Simulation summary

[r²SCAN] KNa4Cu3F12 (Im-3): principal component of the electric field gradient at the potassium site = 0.00 ×10²¹ V/m², principal component of the electric field gradient at the sodium site = 0.70 ×10²¹ V/m², EFG asymmetry parameter η at the Na site = 0.00, Na quadrupolar coupling magnitude = 1.77 MHz, highest nuclear quadrupole resonance frequency of sodium = 0.884 MHz, principal component of the electric field gradient at the copper site = -15.2 ×10²¹ V/m²
[r2SCAN+rVV10] OsTl2Br6 (I4/mmm, tetragonal): energy above the convex hull = 0.0 meV atom⁻¹, atomisation energy per atom = 3.06 eV/atom, mass density = 6.79 g/cc, spin-orbit-corrected formation energy per atom = -0.552 eV/atom